Simulation summary

(110) surface of molybdenum with a 2×1 superstructure of oxygen in threefold hollows at half-monolayer coverage, surface Mo atom (bonded to O and 10 Mo, and to O of the adsorbate; 1.1 Å below the adsorbate-free surface's top heavy atom) beside intact adsorbed SiMe3(OMe), adsorbed at an areal density of 0.89/nm² by PBEsol ΔSCF on r2SCAN+rVV10 geometries (remark: its lab check passed, but had no case like this; at best metastable, as a reacted form is lower) -> binding energy of the Mo 3d5/2 photoemission line (zero at the Fermi level, calibrated using one measured line) 228.15 eV, ΔBE(Mo 3d5/2) vs. the substrate peak 0.25 eV